| compound | case | theory | remark | shortest bond from adsorbate Mo to surface Mo [Å] | shortest bond from adsorbate C to surface Mo [Å] | shortest bond from adsorbate O to surface Mo [Å] | longest C-C bond length within the adsorbate [Å] | longest C-O bond length within the adsorbate [Å] | longest Mo-O bond length within the adsorbate [Å] |
|---|---|---|---|---|---|---|---|---|---|
| MoO2(acac)2 adsorbed on Mo(110) precovered with 1.1 acac per nm² | 1.75 nm² cell, acac: acetylacetonate | rev-vdW-DF2 | the program warned about an electronic state; the search may have missed a lower arrangement of the layer | 2.48 | 2.20 | 2.09 | 1.51 | 1.43 | 2.19 |